First-principles data

crystal, space group, system, theory, remark, result
TiNbMo6, Amm2, "neutral H interstitial, 32-atom cell", BEEF-vdW, -, density of states within about 0.4 eV of the Fermi energy 0.610 states/eV per atom
Ru₆NbTa₂Ti₃, #99, "neutral niobium antisite on the titanium site (site 1 of 3), supercell size: 24 atoms", AM05, -, density of states within about 0.4 eV of the Fermi energy 1.144 states/eV per atom
SnPtMg, #189, "nickel incorporated on the platinum sublattice (next to 3 Mg and 6 Sn), 1-in-9 replacement", r2SCAN+rVV10, -, density of states within about 0.4 eV of the Fermi energy 0.324 states/eV per atom
UOTe, #129, "chlorine incorporated on the oxygen sublattice, 1-in-8 replacement", PBEsol+SOC, doubtful, density of states within about 0.4 eV of the Fermi energy 1.646 states/eV per atom
CuScB, #63, "neutral scandium vacancy defect, supercell size: 30 atoms", GGA-PBEsol, -, density of states within about 0.4 eV of the Fermi energy 0.425 states/eV per atom
In₃Ag₂Au₃, #12, -, HSE, -, density of states within about 0.4 eV of the Fermi energy 0.263 states/eV per atom
ordered PtS₀.₂Se₀.₈Te, #156, -, SOGGA11, -, density of states within about 0.4 eV of the Fermi energy 0.404 states/eV per atom
Ga₅InMg₆, #12, -, TM, -, density of states within about 0.4 eV of the Fermi energy 0.353 states/eV per atom
Y6PbGeC2, Fm-3m, -, HSE, -, density of states within about 0.4 eV of the Fermi energy 0.380 states/eV per atom
AgPt₅Si, #123, -, DFT-LDA, -, density of states within about 0.4 eV of the Fermi energy 0.736 states/eV per atom
NbZr₆C₇, #166, -, GGA-PBEsol, -, density of states within about 0.4 eV of the Fermi energy 0.219 states/eV per atom
Al₇AgLa₂, #99, "gallium incorporated on the aluminum sublattice (site 4 of 5), 1-in-28 replacement", HSE, -, density of states within about 0.4 eV of the Fermi energy 0.292 states/eV per atom
FeSi-type AlPd, -, "germanium incorporated on the palladium sublattice, 1-in-16 replacement", r²SCAN, -, density of states within about 0.4 eV of the Fermi energy 0.204 states/eV per atom
AlGa₂Zr, #119, "neutral gallium antisite on the aluminum site, supercell size: 36 atoms", r²SCAN, -, density of states within about 0.4 eV of the Fermi energy 0.283 states/eV per atom
L10 PtFe, #123, "gallium incorporated on the iron sublattice, 1-in-16 replacement", r²SCAN, -, density of states within about 0.4 eV of the Fermi energy 0.582 states/eV per atom; spin polarization near the Fermi level -54.52 %; highest spin magnetic moment among all atomic sites 3.325 μ_B
Sn₅In₄, #139, "neutral tin vacancy defect (next to 6 In and 6 Sn), supercell size: 27 atoms", BEEF-vdW, -, density of states within about 0.4 eV of the Fermi energy 0.493 states/eV per atom
TiTa2, I4/mmm, "Sn substituting for Ta, 1 in 18", HSE, -, density of states within about 0.4 eV of the Fermi energy 1.100 states/eV per atom
La4RhGa3, Pmm2, "neutral Rh vacancy, 32-atom cell", HSE, -, density of states within about 0.4 eV of the Fermi energy 0.759 states/eV per atom
TiSn3S4Te4, C2/m, "neutral Te interstitial, 36-atom cell", DFT-LDA, -, density of states within about 0.4 eV of the Fermi energy 0.429 states/eV per atom
Ir₂Y₂O₇, #227, -, GGA-PBEsol, -, density of states within about 0.4 eV of the Fermi energy 0.423 states/eV per atom
Bi₂InSr, #123, -, HSE, -, density of states within about 0.4 eV of the Fermi energy 0.417 states/eV per atom
BaCaPdAg, C2, -, vdW-DF, -, density of states within about 0.4 eV of the Fermi energy 0.490 states/eV per atom
L12 NbRu3, Pm-3m, "Al substituting for Nb, 12.5% Al", HSE, -, density of states within about 0.4 eV of the Fermi energy 0.835 states/eV per atom
In₉Rh₂Ba, #191, "silver incorporated on the rhodium sublattice, 1-in-4 replacement", r2SCAN+SOC, -, density of states within about 0.4 eV of the Fermi energy 0.352 states/eV per atom
Ga₃MnY₂, #194, "copper incorporated on the manganese sublattice, 25% Cu doping", GGA-PBEsol, -, density of states within about 0.4 eV of the Fermi energy 0.694 states/eV per atom; spin polarization near the Fermi level -17.51 %; net magnetic moment of the simulation cell (spin only) 6.043 μ_B; highest spin magnetic moment among all atomic sites 2.790 μ_B
NiAs-type TiSe, #194, "antimony incorporated on the titanium sublattice, 1-in-18 replacement", r2SCAN+D3(BJ), -, density of states within about 0.4 eV of the Fermi energy 0.749 states/eV per atom
AlFeCo₂, #225, "platinum incorporated on the iron sublattice, 1-in-8 replacement", AM05, -, density of states within about 0.4 eV of the Fermi energy 0.574 states/eV per atom; spin polarization near the Fermi level -26.37 %; net magnetic moment of the simulation cell (spin only) 37.75 μ_B; highest spin magnetic moment among all atomic sites 2.702 μ_B
Ni2ZrGe2, I4/mmm, "Zn substituting for Ge, 1 in 10", r2SCAN+rVV10+SOC, -, density of states within about 0.4 eV of the Fermi energy 0.674 states/eV per atom
full-Heusler GaCo₂V, -, -, OFR2, -, density of states within about 0.4 eV of the Fermi energy 0.441 states/eV per atom; highest spin magnetic moment among all atomic sites 0.941 μ_B
SrAu3Si2, C2/m, -, WC, -, density of states within about 0.4 eV of the Fermi energy 0.375 states/eV per atom
HfTiAsP, P63mc, "Se substituting for P, 1 in 8", GGA-PBEsol, -, density of states within about 0.4 eV of the Fermi energy 0.335 states/eV per atom
Zr₃Sc₂CaN₆, #2, -, vdW-DF2, -, density of states within about 0.4 eV of the Fermi energy 0.213 states/eV per atom